clean (110) surface of tungsten, triisobutylaluminium adsorbed on a full inhibitor layer of (dimethylamino)trimethylsilane (bound by SiMe3(NMe2) → SiC5H14N* + ½ H2; 2.0 per nm²), 1.48 nm² slab cell, gas phase at 10 Pa | transition-state theory on optB88-vdW//r2SCAN+rVV10 (remark: not checked against measurements; with estimated vibrations) | log10 θ_mol,eq (fractional, non-reactive) at 250 °C: -6.2
pristine (100) surface of TiN, reaction MoCl5 → MoCl4* + Cl* at a full inhibitor layer of phenylphosphonic acid (bound by PhPO3H2 → PC6H6O3* + ½ H2; 4.5 per nm²), 1.78 nm² slab cell, gas phase at 10 Pa | transition-state theory on rev-vdW-DF2//r2SCAN+rVV10 (remark: not checked against measurements; each molecule is taken to wait as the bound ion; from a constrained structure, not a true saddle; the adsorbed precursor is ionized, so this holds only at about one per cell; the top may be a constrained point on the way into the layer; with estimated vibrations) | lg(k/s⁻¹) for the reaction starting from the adsorbed state, 400 °C: -2.3 | base-10 logarithm of the per-site forward rate in s⁻¹ at 400 °C, assuming no reverse reaction: -4.9
Si(100)-(2×1), with one NH2 and one H on each dimer, and every NH2 on the same side of the row, reaction N-H* + HfCp(NMe2)3 → N-Hf(NMe2)3* + CpH (HfCp(NMe2)3 = (cyclopentadienyl)tris(dimethylamido)hafnium), 1.18 nm² cell, gas at 10 Pa | transition-state theory on HSE06-D3(BJ)//r2SCAN+rVV10 (remark: r2SCAN+rVV10 missed its lab check on sticking probabilities; a higher saddle may lie on the way; crowded by its periodic images; with estimated vibrations) | lg(k/s⁻¹) for the reaction starting from the adsorbed state, 250 °C: -4.1
Cu2O(100) with 5.6 bridging OH per nm² (a model of copper's native oxide), carrying the product of O-H* + CoCp2 → O-Co(C5H5)* + CpH, H2 adsorbed, 1.43 nm² of surface per supercell | r2SCAN+rVV10 (remark: not checked against measurements; a bond of the adsorbed molecule is much longer than in the gas; the precursor's own reaction is doubtful) | molecular ΔE_ads (negative for binding): -0.01 eV
a-Al2O3 (7.2 OH/nm²), reaction O-H* + MoO2Cl2 → O-MoO2Cl* + HCl at a full inhibitor layer of (dimethylamino)dimethyl(3,3,3-trifluoropropyl)silane (bound by SiMe2(C2H4CF3)(NMe2) + H* → SiC5H10F3* + C2H7N; 1.8 per nm²), less one molecule per cell,, 1.11 nm² slab cell, gas phase at 10 Pa | transition-state theory on r2SCAN+rVV10 (remark: not checked against measurements; one patch of a glass that a learned potential made; the slab has a lower form; with estimated vibrations) | Ea(from adsorbed state, 400 °C) in the Arrhenius rate law: 0.86 eV | log10 of the first-order pre-exponential factor for reaction of the adsorbed species in s⁻¹ at 400 °C: 13.2 | lg(k/s⁻¹) for the reaction starting from the adsorbed state, 400 °C: 6.8 | common logarithm of the rate coefficient for the reverse process (per second) at 400 °C: 11.1 | log10 of the reaction probability at 400 °C: -0.2
clean (111) surface of copper, reaction Ru(PhEt)(Et-chd) → Ru(PhEt)* + Et-chd* (Ru(PhEt)(Et-chd) = (1-ethyl-1,4-cyclohexadiene)(ethylbenzene)ruthenium) at a full inhibitor layer of pyridine (bound by pyridine → C5H4N* + ½ H2; 4.7 per nm²), less one molecule per cell,, 1.48 nm² of surface per supercell | rev-vdW-DF2//r2SCAN+rVV10 (remark: not checked against measurements; the inhibitors move aside, over an unknown barrier) | ΔEr for forming the adsorbed products from the non-interacting reactants: 0.33 eV
clean (111) surface of rhodium, inhibitor layer of (dimethylamino)trimethylsilane (bound by SiMe3(NMe2) → SiC5H14N* + ½ H2), 0.99 nm² of surface per supercell | rev-vdW-DF2//r2SCAN+rVV10 (remark: r2SCAN+rVV10 missed its lab check on layers' densities and losses; its electronic state is in doubt) | stepwise reaction energy per added molecule for a coverage increase from 0 to 1 molecules/nm²: -0.99 eV
clean (110) surface of molybdenum, reaction C5H14NSi* → CH2* + C4H12NSi* at a full inhibitor layer of (dimethylamino)trimethylsilane (bound by SiMe3(NMe2) → SiC5H14N* + ½ H2; 2.0 per nm²), 1.54 nm² of surface per supercell | optB88-vdW//r2SCAN+rVV10 (remark: r2SCAN+rVV10 missed its lab check on layers' densities and losses) | activation energy: 0.36 eV
pristine W-terminated WC(0001) surface, reaction [C6H5N]H* + Hf(NMe2)4 → [C6H5N]Hf(NMe2)3* + HNMe2 (Hf(NMe2)4 = tetrakis(dimethylamido)hafnium) at a full inhibitor layer of aniline (bound by aniline → C6H6N* + ½ H2; 3.4 per nm²), 0.88 nm² of surface per supercell | optB88-vdW//r2SCAN+rVV10 (remark: not checked against measurements; crowded by its periodic images; the layer has a lower form) | activation energy from the adsorbed state: 0.39 eV
amorphous SiO2 with 4.1 OH per nm², reaction O-H* + Al(iBu)3 → O-Al(iBu)2* + isobutane (Al(iBu)3 = triisobutylaluminium) at a full inhibitor layer of (dimethylamino)trimethylsilane (bound by SiMe3(NMe2) + H* → SiC3H9* + C2H7N; 2.8 per nm²), 1.45 nm² cell, gas at 10 Pa | transition-state theory on optB88-vdW//r2SCAN+rVV10 (remark: not checked against measurements; one patch of a glass that a learned potential made; the slab has a lower form; with estimated vibrations) | Ea(from adsorbed state, 250 °C) in the Arrhenius rate law: 1.67 eV | lg(k/s⁻¹) for the reaction starting from the adsorbed state, 250 °C: -4.4 | common logarithm of the rate coefficient for the reverse process (per second) at 250 °C: -15.6 | Ea,des of the gaseous product at 250 °C (Arrhenius): 0.47 eV | log10 of the rate coefficient for desorption of the gaseous product in s⁻¹ at 250 °C: 10.8 | log10 of the reaction probability at 250 °C: -15.3
clean (0001) surface of ruthenium, reaction Ru(EtCp)2 → C14H17Ru* + H* (by C-H scission; Ru(EtCp)2 = bis(ethylcyclopentadienyl)ruthenium) at a full inhibitor layer of butylsilane (bound by SiH3(nBu) → SiC4H10* + H2; 6.3 per nm²), 1.57 nm² slab cell, gas phase at 10 Pa | transition-state theory on optB88-vdW//r2SCAN+rVV10 (remark: not checked against measurements; a surface atom is drawn up, over an unknown barrier; from a constrained structure, not a true saddle; the reference layer relaxed to a lower form; with estimated vibrations) | Ea(from adsorbed state, 250 °C) in the Arrhenius rate law: 6.57 eV | lg(k/s⁻¹) for the reaction starting from the adsorbed state, 250 °C: -50.4 | log10 of the reaction probability at 250 °C: -61.0
amorphous TiO2 with 4.1 OH per nm², carrying the product of O-H* + Ru(EtCp)(NC4H4) → O-Ru(EtCp)* + pyrrole, H2 adsorbed, 1.46 nm² cell, gas at 10 Pa | transition-state theory on r2SCAN+rVV10 (remark: not checked against measurements; one patch of a glass that a learned potential made) | log10 θ_mol,eq (fractional, non-reactive) at 250 °C: -8.4